Simulation summary

HSE06 predicts that Li on Mg's site in MgO in Fm-3m (charge +1, spin 1, about Cs symmetry, nucleus: Mg with 6 O at 2.01 to 2.23 Å, 2.23 Å from the atom with the most spin, mean of 2 alike) (remark: HSE06, which gave the structure, may spread the hole too far; the isotropic part lacks core polarization) has a magnesium-25 hyperfine interaction along the principal axis of weakest coupling of 2.43 MHz, a magnesium-25 hyperfine interaction along the principal axis of second-strongest coupling of 3.32 MHz and a largest-magnitude ²⁵Mg A-tensor eigenvalue of 3.33 MHz. HSE06 gives Al on Ga's site next to Mg on Ga's site in β-Ga2O3 in C2/m (charge +1, spin 1, on the Ga site with 6 O at a mean 2.00 Å and the Ga site with 6 O at a mean 2.00 Å, about C1 symmetry, nucleus: Mg with 6 O at 1.96 to 2.16 Å, part of the defect, 2.14 Å from the atom with the most spin) (remark: the isotropic part lacks core polarization) a magnesium-25 hyperfine interaction along the principal axis of weakest coupling of 1.70 MHz, a magnesium-25 hyperfine interaction along the principal axis of second-strongest coupling of 1.91 MHz and a largest-magnitude ²⁵Mg A-tensor eigenvalue of 2.20 MHz.